Calculated properties

formula  space group  measured  theory  elastic shear modulus [GPa]  E-modulus [GPa]  Poisson coefficient  mass density [g/cc]  bulk modulus [GPa]  AU
La2ZnGe  P21/m  -  DFT (r2SCAN)  29.5  74.9  0.27  6.31  54.5  0.50
MnBa2Si2O7  P-421m  -  r2SCAN+U  38.0  99.6  0.31  4.40  87.5  0.07
Al12Bi2Ba6O27  R3  -  DFT (r2SCAN)  46.2  118  0.28  4.68  87.8  0.04
Ga2Ir2MgCa  P-3m1  -  DFT (r2SCAN)  47.5  121  0.27  8.92  81.1  1.4
YCrSi2  Cmcm  -  DFT (r2SCAN)  66.4  163  0.23  4.62  97.6  0.19
W2NbB4  Immm  -  DFT (r2SCAN)  220  542  0.23  12.1  337  0.18
InCu2S3  Cc  -  DFT (r2SCAN)  25.1  67.9  0.36  4.72  78.3  1.2
Sr8RhPdAu2  P2/m  -  DFT (r2SCAN)  10.4  27.2  0.31  4.58  23.3  0.47
niobium monoboride  Pnma  NbB (δ, orthorhombic, Cmcm): density = 7.57 g/cm³ (theoretical density)  DFT (r2SCAN)  209  500  0.19  7.53  273  0.06
AgAu6Zn2  C2/m  -  DFT (r2SCAN)  17.5  50.3  0.44  15.6  128  9.2
Sn6Nb6Sc  P6/mmm  -  DFT (r2SCAN)  77.7  192  0.24  7.92  121  0.05
Ag3MnP2O8  P-1  -  r2SCAN+U  32.8  88.3  0.34  5.54  92.6  0.60
BaTi2P2O  P4/mmm  -  DFT (r2SCAN)  42.4  109  0.28  4.52  76.2  1.2
Al2Au4MgSc  R-3m  -  DFT (r2SCAN)  27.6  77.0  0.39  11  118  1.2
AgLiC2  P-6m2  -  DFT (r2SCAN)  19.3  50.6  0.31  3.52  27.5  27
CuPd2V  I4/mmm  -  DFT (r2SCAN)  78.7  205  0.30  9.87  173  0.98